DFT results

* β-Si3N4 [P63/m], Pd migration by the interstitial mechanism, path: the lowest for long-range travel along one line, charge 0: GGA-PBEsol (remark: not checked against measurements) lowest eigenvalue of the saddle-point elastic dipole tensor relative to the orientation-averaged ground state (positive for lattice expansion) -1.4 eV, intermediate principal value of the saddle-point elastic dipole tensor relative to the orientation-averaged ground state (positive = expansive) 0.9 eV, maximum eigenvalue of the elastic dipole difference P_saddle − ⟨Pgs⟩, with ⟨ ⟩ the average over orientations (positive = expansive) 0.9 eV